Simulation summary

HSE06 hybrid DFT run on BeCN2 [Pna21] finished: calculated E_g = 6.9 eV
r2SCAN meta-GGA run on TiNbS2 [P-6m2] finished: calculated E_g = 0.0 eV
r2SCAN meta-GGA run on monoclinic LaLu3O6 [No. 11] finished: calculated E_g = 4.7 eV
HSE06 hybrid DFT run on monoclinic Cs2AgAuS2 [No. 12] finished: calculated E_g = 2.8 eV